Simulation summary

A surface Y atom (bonded to 6 O, and to Cl of the adsorbate; 0.9 Å below the adsorbate-free surface's top heavy atom) beside reacted MoO2Cl2 (split into ClMoO2 (on O and Y) and Cl (on Y)) on hydroxylated bixbyite Y₂O₃(111) surface with 3.1 bridging OH groups per nm² (adsorbate coverage of 0.52 per nm²) was studied in HSE06 ΔSCF on r2SCAN+rVV10 geometries (remark: its lab check passed, but had no case like this; other products may be lower; less sure for a transition metal in a compound), where its core-level Y 3d5/2 binding-energy shift (relative to the substrate's own line) equals 0.56 eV.